Simulation summary

a single Na adatom on Cu(110) was studied in transition-state theory on r2SCAN+rVV10 (remark: this method missed its lab check on barriers), where its k_hop,2 per path, second-easiest direction (T = 25 °C) equals 460000 s⁻¹, its k_hop,2 per path, second-easiest direction (T = 100 °C) equals 1e+07 s⁻¹, its k_hop,2 per path, second-easiest direction (T = 250 °C) equals 3.7e+08 s⁻¹ and its k_hop,2 per path, second-easiest direction (T = 400 °C) equals 2.7e+09 s⁻¹.
a Cl adatom on bare GaAs(110) was studied in transition-state theory on r2SCAN+rVV10 (remark: this method missed its lab check on barriers), where its k_hop,2 per path, second-easiest direction (T = 25 °C) equals 5.9e-08 s⁻¹, its k_hop,2 per path, second-easiest direction (T = 100 °C) equals 0.00061 s⁻¹, its k_hop,2 per path, second-easiest direction (T = 250 °C) equals 23 s⁻¹ and its k_hop,2 per path, second-easiest direction (T = 400 °C) equals 8100 s⁻¹.
In_1 on W(211) was studied in transition-state theory on PBEsol (remark: the same calculation in r2SCAN+rVV10 missed its lab check on barriers), where its k_hop,2 per path, second-easiest direction (T = 25 °C) equals 5.3e-09 s⁻¹, its k_hop,2 per path, second-easiest direction (T = 100 °C) equals 8.4e-05 s⁻¹, its k_hop,2 per path, second-easiest direction (T = 250 °C) equals 5.2 s⁻¹ and its k_hop,2 per path, second-easiest direction (T = 400 °C) equals 2300 s⁻¹.
a single V adatom on bare AlN(10-10) was studied in transition-state theory on PBEsol with r2SCAN+rVV10's prefactor (remark: the same calculation in r2SCAN+rVV10 missed its lab check on barriers; assumes that the spin changes freely along the path), where its k_hop,2 per path, second-easiest direction (T = 25 °C) equals 4.5e-26 s⁻¹, its k_hop,2 per path, second-easiest direction (T = 100 °C) equals 2.6e-18 s⁻¹, its k_hop,2 per path, second-easiest direction (T = 250 °C) equals 1.8e-09 s⁻¹ and its k_hop,2 per path, second-easiest direction (T = 400 °C) equals 0.00014 s⁻¹.
Within transition-state theory on r2SCAN+rVV10, Ni_1 on Mo(211) (remark: this method missed its lab check on barriers; the slab's magnetism may be an artefact) is found to have a k_hop,2 per path, second-easiest direction (T = 25 °C) of 8.7e-13 s⁻¹, a k_hop,2 per path, second-easiest direction (T = 100 °C) of 7.3e-08 s⁻¹, a k_hop,2 per path, second-easiest direction (T = 250 °C) of 0.030 s⁻¹ and a k_hop,2 per path, second-easiest direction (T = 400 °C) of 39 s⁻¹.
a single boron adatom on the bare NiSi(010) surface indexed in the Pnma setting with b as the smallest lattice parameter was studied in transition-state theory on rev-vdW-DF2 with r2SCAN+rVV10's prefactor (remark: the same calculation in r2SCAN+rVV10 missed its lab check on barriers; a lower route may have been missed; it lies within the top layers, so is no ordinary adatom; probably depends on the cell's size; the thin slab distorts; the surface is metastable, as it has a lower form; the prefactor is assumed, and may be tenfold off), where its k_hop,2 per path, second-easiest direction (T = 25 °C) equals 3.1e-07 s⁻¹, its k_hop,2 per path, second-easiest direction (T = 100 °C) equals 0.0026 s⁻¹, its k_hop,2 per path, second-easiest direction (T = 250 °C) equals 80 s⁻¹ and its k_hop,2 per path, second-easiest direction (T = 400 °C) equals 25000 s⁻¹.
a single S adatom on clean tetragonal W2N(001) (β-Mo2N structure) was studied in transition-state theory on r2SCAN+rVV10 with rev-vdW-DF2's prefactor (remark: this method missed its lab check on barriers; the slab's magnetism may be an artefact; the surface is metastable, as it has a lower form), where its k_hop,2 per path, second-easiest direction (T = 25 °C) equals 2.2e-16 s⁻¹, its k_hop,2 per path, second-easiest direction (T = 100 °C) equals 1e-10 s⁻¹, its k_hop,2 per path, second-easiest direction (T = 250 °C) equals 0.00028 s⁻¹ and its k_hop,2 per path, second-easiest direction (T = 400 °C) equals 1.0 s⁻¹.
a single Mg adatom on Ru(10-10) was studied in transition-state theory on PBEsol (remark: the same calculation in r2SCAN+rVV10 missed its lab check on barriers), where its k_hop,2 per path, second-easiest direction (T = 25 °C) equals 0.40 s⁻¹, its k_hop,2 per path, second-easiest direction (T = 100 °C) equals 160 s⁻¹, its k_hop,2 per path, second-easiest direction (T = 250 °C) equals 150000 s⁻¹ and its k_hop,2 per path, second-easiest direction (T = 400 °C) equals 6.5e+06 s⁻¹.
Within transition-state theory on RPBE with r2SCAN+rVV10's prefactor, a single Co adatom on Ag(110) (remark: the same calculation in r2SCAN+rVV10 missed its lab check on barriers; the adatom is metastable, as it's lower once it enters or rearranges the surface) is found to have a k_hop,2 per path, second-easiest direction (T = 25 °C) of 2.1e-06 s⁻¹, a k_hop,2 per path, second-easiest direction (T = 100 °C) of 0.0096 s⁻¹, a k_hop,2 per path, second-easiest direction (T = 250 °C) of 150 s⁻¹ and a k_hop,2 per path, second-easiest direction (T = 400 °C) of 30000 s⁻¹.
an isolated Cl atom adsorbed on bare α-SiO2(0001) terminated by Si–O–Si siloxane bridges was studied in transition-state theory on PBEsol (remark: the same calculation in r2SCAN+rVV10 missed its lab check on barriers; the prefactor is assumed, and may be tenfold off; only a scale, as the barrier is under 3 kT), where its k_hop,2 per path, second-easiest direction (T = 250 °C) equals 7.8e+11 s⁻¹ and its k_hop,2 per path, second-easiest direction (T = 400 °C) equals 1.8e+12 s⁻¹.